We ran r2SCAN ΔSCF on r2SCAN+rVV10 geometries on a C atom (in C4H12NSi; bonded to 3 H and N; one of 2 alike) of reacted SiMe2(NMe2)2 (split into C4H12NSi (on Al and O) and C2H6N (on Al)) on clean (0001) face of Al2O3 in the alpha phase (surface concentration Γ = 0.73 nm⁻²) (remark: not checked against measurements; other products may be lower) and found that its C 1s XPS chemical shift vs. C bonded to 3 H and one N in gas-phase BDMADMS is -0.16 eV, its initial-state component of the C 1s chemical shift with respect to C with one N and 3 H neighbours in bis(dimethylamino)dimethylsilane vapour is 0.75 eV and its final-state contribution to the C 1s binding-energy shift relative to C bonded to 3 H and N in gas-phase SiMe2(NMe2)2 is -0.91 eV.
We ran harmonic transition-state theory on r2SCAN+rVV10//rev-vdW-DF2 on SiH2F2(a) → SiH2F(a) + F(a) on the Ir(211) facet (remark: the same calculation in rev-vdW-DF2 missed its lab check on barriers; a pose with a barely broken bond is lower; it probably has a faster way to split) and found that its log10 of the reverse reaction rate per site in s⁻¹ at unit coverages and 300 °C is 5.2.